Simulation summary

formula, case, functional, remark, result
reaction Cu(cod)* → Cu(cyclo[CH2CH2CHCHCH2CHCHCH])* + H* on Cu(111), "cod: 1,5-cyclooctadiene", rev-vdW-DF2, "the barrier may be too low, as DFT didn't follow the whole path", C-H distance in the transition state (breaking bond) 1.77 Å; magnitude of the transition state's imaginary frequency (rigid slab) 686 cm-1; net Bader charge on the adsorbate in the transition state 0.22 e; zero-point correction to the forward barrier -0.19 eV
the reaction CHCHC(C)O* + O* → CCHC(C)O* + OH* on Mo(321), -, rev-vdW-DF2, -, C-H distance in the transition state (breaking bond) 1.55 Å; H-O distance in the transition state (forming bond) 1.25 Å; magnitude of the transition state's imaginary frequency (rigid slab) 1506 cm-1; net Bader charge on the adsorbate in the transition state -3.21 e; zero-point correction to the forward barrier -0.12 eV
the reaction CH3CH* → CH2CH* + H* on Rh(211), -, rev-vdW-DF2, -, C-H distance in the transition state (breaking bond) 1.55 Å; magnitude of the transition state's imaginary frequency (rigid slab) 832 cm-1; net Bader charge on the adsorbate in the transition state -0.15 e; zero-point correction to the forward barrier -0.11 eV
CH3CHCH2* ⟶ CH3CCH2* + H* at the Ni-terminated (100) facet of δ-phase Ni2Si (lattice constants b < a < c), -, rev-vdW-DF2, -, C-H distance in the transition state (breaking bond) 1.87 Å; magnitude of the transition state's imaginary frequency (rigid slab) 404 cm-1; net Bader charge on the adsorbate in the transition state -0.30 e; zero-point correction to the forward barrier -0.17 eV
CH3* decomposition to CH2* + H* on the Si termination of C49-TiSi2(021) in the a < c < b cell setting, -, rev-vdW-DF2, -, C-H distance in the transition state (breaking bond) 1.79 Å; magnitude of the transition state's imaginary frequency (rigid slab) 566 cm-1; net Bader charge on the adsorbate in the transition state -1.29 e; zero-point correction to the forward barrier -0.16 eV
"loss of one H atom from adsorbed CH2CHCH2 to the Co(0001) surface, leaving CH2CHCH* and H*", -, rev-vdW-DF2, -, C-H distance in the transition state (breaking bond) 1.69 Å; magnitude of the transition state's imaginary frequency (rigid slab) 781 cm-1; net Bader charge on the adsorbate in the transition state -0.67 e; zero-point correction to the forward barrier -0.14 eV
reaction Ni(EtCp)* → Ni(cyclo[C(CHCH3)CHCHCHCH])* + H* on Si-terminated NiSi2(111), -, rev-vdW-DF2, -, C-H distance in the transition state (breaking bond) 1.63 Å; magnitude of the transition state's imaginary frequency (rigid slab) 438 cm-1; net Bader charge on the adsorbate in the transition state -0.57 e; zero-point correction to the forward barrier -0.17 eV
"loss of H from the side group of cyclo[C(C(C)(CH2))CHCHCCHCH]* to the surface, giving cyclo[C(C(C)(CH))CHCHCCHCH]* + H*, on Ru(10-11)", -, rev-vdW-DF2, -, C-H distance in the transition state (breaking bond) 1.58 Å; magnitude of the transition state's imaginary frequency (rigid slab) 927 cm-1; net Bader charge on the adsorbate in the transition state -1.43 e; zero-point correction to the forward barrier -0.14 eV